First-principles data

1. zinc-blende SiGe, germanium divacancy (V<sub>Ge</sub>–V<sub>Ge</sub>), alloy with ordered site occupancy: r2SCAN (remark: v_Ge–v_Ge(-2) can rearrange into a lower defect; a lower state of v_Ge–v_Ge(-2) may be missing; v_Ge(-1) can rearrange into a lower defect) binding energy (positive if they attract) (v_Ge(-1) + v_Ge(-1) → v_Ge–v_Ge(-2)) 1.41 eV
2. polar orthorhombic hafnium(IV) oxide (space group Pca2<sub>1</sub>, No. 29), tantalum–hydrogen complex (Ta<sub>Hf</sub>–H<sub>i</sub>): HSE06 binding energy (positive if they attract) (Ta_Hf(+1) + H_i(+1) → Ta_Hf–H_i(+2)) -0.15 eV, binding energy (positive if they attract) (Ta_Hf(+1) + H_i(-1) → Ta_Hf–H_i(0)) 0.45 eV, binding energy (positive if they attract) (Ta_Hf(0) + H_i(-1) → Ta_Hf–H_i(-1)) 0.29 eV, binding energy (positive if they attract) (Ta_Hf(-1) + H_i(-1) → Ta_Hf–H_i(-2)) 0.31 eV, binding energy (positive if they attract) (Ta_Hf(-2) + H_i(-1) → Ta_Hf–H_i(-3)) 0.48 eV
3. 4H-SiC (space group P63mc), B on C's site next to B on C's site: HSE06 binding energy (positive if they attract) (Fermi level at the valence band's top) 0.84 eV, binding energy (positive if they attract) (Fermi level at mid-gap) -0.46 eV, binding energy (positive if they attract) (Fermi level at the conduction band's bottom) -0.47 eV, binding energy (positive if they attract) (between neutral defects) 1.01 eV
4. sapphire (aluminum(III) oxide), chlorine–germanium complex (Cl<sub>O</sub>–Ge<sub>Al</sub>): r2SCAN (remark: the host may rearrange around Cl_O(-1)) binding energy (positive if they attract) (Cl_O(-1) + Ge_Al(-1) → Cl_O–Ge_Al(-2)) 2.36 eV
5. hexagonal lanthanum sesquioxide (space group P-3m1, No. 164), germanium–nitrogen complex (Ge<sub>La</sub>–N<sub>O</sub>): HSE06 (remark: Ge_La–N_O(+5) may not be converged; N_O(+4) may not be converged) binding energy (positive if they attract) (Ge_La(+1) + N_O(+4) → Ge_La–N_O(+5)) 0.60 eV
6. monoclinic ZrO2 (space group P21/c), Cl on O's site next to F on O's site: PBE0 (remark: the host may rearrange around Cl_O(+3)) binding energy (positive if they attract) (Cl_O(+3) + F_O(+1) → Cl_O–F_O(+4)) -0.43 eV
7. MgO (magnesium monoxide), aluminum–nitrogen complex (Al<sub>Mg</sub>–N<sub>O</sub>): PBE0 binding energy (positive if they attract) (Al_Mg(+1) + N_O(+1) → Al_Mg–N_O(+2)) -0.33 eV, binding energy (positive if they attract) (Al_Mg(+1) + N_O(0) → Al_Mg–N_O(+1)) 0.21 eV, binding energy (positive if they attract) (Al_Mg(+1) + N_O(-1) → Al_Mg–N_O(0)) 0.88 eV
8. GaN (gallium mononitride), beryllium–calcium complex (Be<sub>Ga</sub>–Ca<sub>Ga</sub>): HSE06 binding energy (positive if they attract) (Fermi level at mid-gap) -0.35 eV, binding energy (positive if they attract) (Fermi level at the conduction band's bottom) -0.35 eV, binding energy (positive if they attract) (between neutral defects) 0.98 eV
9. 2H-moly disulfide (space group P6<sub>3</sub>/mmc, No. 194), phosphorus–vacancy complex (P<sub>S</sub>–V<sub>Mo</sub>): HSE06 (remark: P_S–v_Mo(0) can rearrange into a lower defect; P_S–v_Mo can rearrange into a lower defect) binding energy (positive if they attract) (Fermi level at the valence band's top) 1.73 eV, binding energy (positive if they attract) (between neutral defects) 1.73 eV
10. InGaZnO<sub>4</sub> (indium gallium zinc oxide) (space group P2/m, No. 10), lithium–nitrogen complex (Li<sub>Zn</sub>–N<sub>O</sub>), alloy with ordered site occupancy: HSE06 (remark: the host may rearrange around Li_Zn–N_O(+6); Li_Zn–N_O(+6) may not be converged; N_O(+5) may not be converged) binding energy (positive if they attract) (Fermi level at the valence band's top) 1.23 eV
11. Cu<sub>2</sub>O (red copper oxide) (space group Pn-3m, No. 224), magnesium–hydrogen complex (Mg<sub>Cu</sub>–H<sub>i</sub>): HSE06 (remark: the host may rearrange around Mg_Cu–H_i(0); the host may rearrange around Mg_Cu(-1); the host may rearrange around H_i(-1)) binding energy (positive if they attract) (Fermi level at the conduction band's bottom) 1.35 eV
12. AlN (aluminium nitride), boron–lithium complex (B<sub>Al</sub>–Li<sub>Al</sub>): HSE06 (remark: the host may rearrange around B_Al–Li_Al(+1)) binding energy (positive if they attract) (B_Al(+1) + Li_Al(0) → B_Al–Li_Al(+1)) 0.64 eV
13. β-trisilicon tetranitride, nitrogen–silicon divacancy (V<sub>N</sub>–V<sub>Si</sub>): HSE06 (remark: v_Si can rearrange into a lower defect) binding energy (positive if they attract) (v_N(+2) + v_Si(0) → v_N–v_Si(+2)) 3.87 eV, binding energy (positive if they attract) (v_N(+1) + v_Si(0) → v_N–v_Si(+1)) 3.54 eV, binding energy (positive if they attract) (v_N(+1) + v_Si(-1) → v_N–v_Si(0)) 3.76 eV, binding energy (positive if they attract) (v_N(+1) + v_Si(-2) → v_N–v_Si(-1)) 4.14 eV, binding energy (positive if they attract) (v_N(-1) + v_Si(-2) → v_N–v_Si(-3)) 5.18 eV
14. bixbyite diindium trioxide (space group Ia-3, No. 206), molybdenum–tin complex (Mo<sub>In</sub>–Sn<sub>In</sub>): PBE0 binding energy (positive if they attract) (Mo_In(+3) + Sn_In(+1) → Mo_In–Sn_In(+4)) -1.01 eV, binding energy (positive if they attract) (Mo_In(+2) + Sn_In(+1) → Mo_In–Sn_In(+3)) -0.66 eV, binding energy (positive if they attract) (Mo_In(+1) + Sn_In(+1) → Mo_In–Sn_In(+2)) -0.39 eV
15. alpha-quartz silicon(IV) oxide (space group P3<sub>2</sub>21, No. 154), hafnium–copper complex (Hf<sub>Si</sub>–Cu<sub>i</sub>): HSE06 binding energy (positive if they attract) (Hf_Si(0) + Cu_i(+2) → Hf_Si–Cu_i(+2)) 0.36 eV, binding energy (positive if they attract) (Hf_Si(0) + Cu_i(+1) → Hf_Si–Cu_i(+1)) 0.31 eV
16. GaP (gallium monophosphide), tellurium–hydrogen complex (Te<sub>P</sub>–H<sub>i</sub>): HSE06 (remark: Te_P–H_i(+2) is lower with its parts further apart) binding energy (positive if they attract) (Fermi level at the valence band's top) -0.47 eV
17. GaSb (gallium(III) antimonide), gallium–tellurium complex (Ga<sub>Sb</sub>–Te<sub>Sb</sub>): HSE06 (remark: Ga_Sb(0) may not be converged) binding energy (positive if they attract) (Fermi level at the valence band's top) 0.15 eV, binding energy (positive if they attract) (between neutral defects) 0.90 eV
18. β-gallium sesquioxide, fluorine–indium complex (F<sub>O</sub>–In<sub>Ga</sub>): HSE06 binding energy (positive if they attract) (F_O(+1) + In_Ga(0) → F_O–In_Ga(+1)) 0.00 eV
19. ZnTe (zinc telluride), aluminum–chlorine complex (Al<sub>Zn</sub>–Cl<sub>Te</sub>): HSE06 (remark: Al_Zn–Cl_Te(-2) can rearrange into a lower defect; the host may rearrange around Al_Zn–Cl_Te(-2); Al_Zn–Cl_Te can rearrange into a lower defect; the host may rearrange around Cl_Te(-1)) binding energy (positive if they attract) (Fermi level at the conduction band's bottom) 0.84 eV
20. diamond cubic Si (space group Fd-3m), In on Si's site next to interstitial Co: HSE06 binding energy (positive if they attract) (Fermi level at the valence band's top) 0.39 eV, binding energy (positive if they attract) (Fermi level at mid-gap) 0.53 eV, binding energy (positive if they attract) (Fermi level at the conduction band's bottom) 0.47 eV, binding energy (positive if they attract) (between neutral defects) 1.48 eV
21. h-boron nitride (space group P6<sub>3</sub>/mmc, No. 194), boron–vacancy complex (B<sub>N</sub>–V<sub>N</sub>): r2SCAN binding energy (positive if they attract) (B_N(0) + v_N(+1) → B_N–v_N(+1)) 0.82 eV, binding energy (positive if they attract) (B_N(0) + v_N(0) → B_N–v_N(0)) 2.00 eV
22. Ge (germanium), aluminum–aluminum complex (Al<sub>Ge</sub>–Al<sub>Ge</sub>): HSE06 binding energy (positive if they attract) (Fermi level at mid-gap) -0.82 eV, binding energy (positive if they attract) (Fermi level at the conduction band's bottom) -0.82 eV
23. 2H-WS2 (space group P63/mmc), Nb on W's site next to O on S's site: r2SCAN binding energy (positive if they attract) (Nb_W(-1) + O_S(0) → Nb_W–O_S(-1)) 0.18 eV
24. ZnO (zinc monoxide), aluminum–indium complex (Al<sub>Zn</sub>–In<sub>Zn</sub>): r2SCAN binding energy (positive if they attract) (Al_Zn(+1) + In_Zn(+1) → Al_Zn–In_Zn(+2)) -0.46 eV